Ge2LaNi2 [I4/mmm] by r²SCAN+rVV10 -> cell volume per atom 17 Å³/atom
CaICl [P4/nmm] by DFT (r2SCAN) -> mass density 2.38 g/cm3, cohesive energy (E_coh) 3.73 eV atom⁻¹
−2%-strained Si(111) with a mixed 2:1 N/Br termination by our DFT code (LDA) -> reaction energy for surface grafting 1.18 eV per site, ionisation potential 5.34 eV, EA 5.08 eV
AuNa2 [I4/mcm] by DFT (r2SCAN) -> mass density 5.39 g/cm3, decomposition energy ΔEd (compound minus competing phases) -13 meV atom⁻¹, cohesive energy (E_coh) 2.14 eV atom⁻¹, electronic density of states at the Fermi level N(EF) 0.29 per eV per atom
Ge: the Ge(001) surface with 3 O and 2 H added, structure a45d47 by our DFT code (PBEsol) -> E_rel (start = 0) -0.31 eV
CuEuFSe [P4/nmm] by DFT (r2SCAN) -> ΔHf -2.2 eV atom⁻¹
L1_2-type compound Zr3Al at a richness in aluminum of 1 by VASP (PBEsol) -> contribution of {100} facets to the total surface area 39.2 %, work function spread 215 meV, average surface stress σs 1.60 N/m
Ni3OsIr2Pt2 [P4/mmm] by DFT (r2SCAN) -> calculated VBM–CBM gap 0.0 eV